Computed values

gas-phase EI fragmentation TeH(NiPr2) + e⁻ → [NiPr2]⁺ (rearrangement ion) + TeH + 2e⁻
functional: B2GP-PLYP-D3(BJ)//ωB97X-D3(BJ)
remark: not checked against measurements
thermochemical threshold energy at 0 K: 6.22 eV

gas-phase dissociative ionization e⁻ + CrO2Et2 → CrO2Et + C2H5⁺ + 2 e⁻
functional: PBE0-D3(BJ)//ωB97X-D3(BJ)
remark: not checked against measurements; the double hybrid and the other functionals disagree
thermochemical threshold energy at 0 K: 9.93 eV

fragmentation of an isolated Cr(C6H6)(CO)3 molecule into Cr(C6H6)(CO)2⁻ and CO upon electron attachment
functional: r²SCAN-D4//ωB97X-D3(BJ)
remark: not checked against measurements; the double hybrid and the other functionals disagree
thermochemical threshold energy at 0 K: 0.99 eV

gas-phase dissociative electron attachment e⁻ + SbCl2(NHtBu) → SbCl2 + NHtBu⁻
functional: B2GP-PLYP-D3(BJ)//ωB97X-D3(BJ)
remark: not checked against measurements
thermochemical threshold energy at 0 K: 2.02 eV

gas-phase ion-pair formation e⁻ + GaCl2(iPr-amd) → GaCl2⁻ + iPr-amd⁺ (rearranged) + e⁻, iPr-amd: N,N'-diisopropylacetamidinato
functional: PBE0-D3(BJ)//ωB97X-D3(BJ)
remark: not checked against measurements
thermochemical threshold energy at 0 K: 6.77 eV

gas-phase ion-pair formation e⁻ + NbF5(OMe2) → NbF5⁻ + Me2O⁺ + e⁻
functional: B2GP-PLYP-D3(BJ)//ωB97X-D3(BJ)
remark: not checked against measurements
thermochemical threshold energy at 0 K: 9.02 eV

gas-phase dissociative ionization e⁻ + BMe3(thf) → BMe2(thf) + CH3⁺ + 2 e⁻, thf: tetrahydrofuran
functional: B2GP-PLYP-D3(BJ)//ωB97X-D3(BJ)
remark: not checked against measurements
thermochemical threshold energy at 0 K: 13.92 eV

the gas-phase dissociative ionization e⁻ + C2F5CH2OH → CF3CF2CH2O⁺ (rearranged) + H + 2 e⁻, parent molecule: 2,2,3,3,3-pentafluoro-1-propanol
functional: CCSD(T)//ωB97X-D3(BJ)
thermochemical threshold energy at 0 K: 12.31 eV

gas-phase dissociative ionization e⁻ + SbMe2(tBu) → SbMe2 + tBu⁺ + 2 e⁻
functional: ωB97M-V//ωB97X-D3(BJ)
remark: not checked against measurements
thermochemical threshold energy at 0 K: 8.77 eV

gas-phase dissociative electron attachment e⁻ + ScCp2(SH) → ScCp(SH) + Cp⁻
functional: B2GP-PLYP-D3(BJ)//ωB97X-D3(BJ)
remark: not checked against measurements
thermochemical threshold energy at 0 K: 2.82 eV

the gas-phase dissociative ionization e⁻ + P(NH2)(NHtBu)2 → P(NH2)(NHtBu) + NHtBu⁺ (rearranged) + 2 e⁻
functional: r²SCAN-D4//ωB97X-D3(BJ)
remark: not checked against measurements
thermochemical threshold energy at 0 K: 7.97 eV

gas-phase dissociative electron attachment e⁻ + ScH(NMe2)2 → ScH(NMe2) + NMe2⁻
functional: PBE0-D3(BJ)//ωB97X-D3(BJ)
remark: not checked against measurements
thermochemical threshold energy at 0 K: 3.32 eV

gas-phase dissociative ionization e⁻ + Sn(MeCp)2 → Sn(MeCp) + MeCp⁺ + 2 e⁻
functional: r²SCAN-D4//ωB97X-D3(BJ)
remark: not checked against measurements; a ground state's spin is unsure
thermochemical threshold energy at 0 K: 10.35 eV

gas-phase dissociative electron attachment e⁻ + HNsBu2 → CH3CH2CH(CH3)NHC(CH3)CH2CH3⁻ + H, parent molecule: di-sec-butylamine
functional: CCSD(T)//ωB97X-D3(BJ)
remark: not checked against measurements
thermochemical threshold energy at 0 K: 3.78 eV

gas-phase dissociative ionization e⁻ + Mo(EtCp)H2 → MoH2 + EtCp⁺ + 2 e⁻
functional: CCSD(T)//ωB97X-D3(BJ)
remark: not checked against measurements; a ground state's spin is unsure
thermochemical threshold energy at 0 K: 11.63 eV

the gas-phase dissociative ionization e⁻ + BMe2(SiMe3) → BMe(SiMe3)⁺ + CH3 + 2 e⁻
functional: r²SCAN-D4//ωB97X-D3(BJ)
remark: not checked against measurements
thermochemical threshold energy at 0 K: 9.97 eV

gas-phase dissociative ionization e⁻ + GeCl2(PMe3) → GeCl(PMe3)⁺ + Cl + 2 e⁻
functional: CCSD(T)//ωB97X-D3(BJ)
remark: not checked against measurements
thermochemical threshold energy at 0 K: 10.03 eV

gas-phase dissociative ionization e⁻ + PtCl2(tmeda) → PtCl2 + tmeda⁺ + 2 e⁻, tmeda: tetramethylethylenediamine
functional: PBE0-D3(BJ)//ωB97X-D3(BJ)
remark: not checked against measurements
thermochemical threshold energy at 0 K: 10.03 eV

gas-phase ion-pair formation e⁻ + SbH2(SMe) → SbH2⁻ + SMe⁺ (rearranged) + e⁻
functional: ωB97M-V//ωB97X-D3(BJ)
remark: not checked against measurements
thermochemical threshold energy at 0 K: 8.87 eV

Cr(CO)4(N2)⁺ + CO + 2e⁻ channel in electron ionization of gas-phase Cr(CO)5(N2)
functional: PBE0-D3(BJ)//ωB97X-D3(BJ)
remark: the double hybrid and the other functionals disagree; a ground state's spin is unsure
thermochemical threshold energy at 0 K: 9.25 eV

gas-phase dissociative ionization e⁻ + Ru(NH2)(hfac)(CO)2 → Ru(hfac)(CO)2 + NH2⁺ + 2 e⁻, hfac: hexafluoroacetylacetonato
functional: ωB97M-V//ωB97X-D3(BJ)
remark: not checked against measurements
thermochemical threshold energy at 0 K: 13.23 eV

gas-phase dissociative electron attachment e⁻ + MnCp(CO)(SMe2) → MnCp(CO)⁻ + Me2S
functional: r²SCAN-D4//ωB97X-D3(BJ)
remark: not checked against measurements
thermochemical threshold energy at 0 K: 0.21 eV

gas-phase dissociative electron attachment e⁻ + P(NH2)(OtBu)2 → P(OtBu)2 + NH2⁻
functional: B2GP-PLYP-D3(BJ)//ωB97X-D3(BJ)
remark: not checked against measurements
thermochemical threshold energy at 0 K: 2.86 eV

gas-phase dissociative electron attachment e⁻ + Hf(OMe)4(thf) → Hf(OMe)3(thf) + OCH3⁻, thf: tetrahydrofuran
functional: PBE0-D3(BJ)//ωB97X-D3(BJ)
remark: not checked against measurements
thermochemical threshold energy at 0 K: 3.47 eV

gas-phase dissociative ionization e⁻ + Ge(NMe2)3 → Ge(NMe2)2 + NMe2⁺ (rearranged) + 2 e⁻
functional: ωB97M-V//ωB97X-D3(BJ)
remark: not checked against measurements
thermochemical threshold energy at 0 K: 6.75 eV

gas-phase dissociative ionization e⁻ + ScH(iPr)2 → Sc(iPr)2 + H⁺ + 2 e⁻
functional: PBE0-D3(BJ)//ωB97X-D3(BJ)
remark: not checked against measurements
thermochemical threshold energy at 0 K: 16.78 eV

gas-phase ion-pair formation e⁻ + FeCp(SiH3)(CO) → Fe(SiH3)(CO)⁺ (rearranged) + Cp⁻ + e⁻
functional: B2GP-PLYP-D3(BJ)//ωB97X-D3(BJ)
remark: not checked against measurements; spin-contaminated; a ground state's spin is unsure
thermochemical threshold energy at 0 K: 9.30 eV

gas-phase ion-pair formation e⁻ + PMe2(OiPr) → PMe(OiPr)⁺ + CH3⁻ + e⁻
functional: PBE0-D3(BJ)//ωB97X-D3(BJ)
remark: not checked against measurements
thermochemical threshold energy at 0 K: 9.98 eV

the gas-phase dissociative ionization e⁻ + Hf(CF3)(NMe2)3 → Hf(NMe2)3⁺ + CF3 + 2 e⁻
functional: B2GP-PLYP-D3(BJ)//ωB97X-D3(BJ)
remark: not checked against measurements
thermochemical threshold energy at 0 K: 8.95 eV

gas-phase dissociative electron attachment e⁻ + BMe2Ph → BMe2 + Ph⁻
functional: B2GP-PLYP-D3(BJ)//ωB97X-D3(BJ)
remark: not checked against measurements
thermochemical threshold energy at 0 K: 3.92 eV

the gas-phase ion-pair formation e⁻ + Sc(NH2)(NEtMe)2 → Sc(NH2)(NEtMe)⁻ + NEtMe⁺ (rearranged) + e⁻
functional: r²SCAN-D4//ωB97X-D3(BJ)
remark: not checked against measurements
thermochemical threshold energy at 0 K: 8.44 eV

gas-phase ion-pair formation e⁻ + Nb(vinyl)F4 → NbF4⁻ + C2H3⁺ + e⁻
functional: CCSD(T)//ωB97X-D3(BJ)
remark: not checked against measurements
thermochemical threshold energy at 0 K: 9.66 eV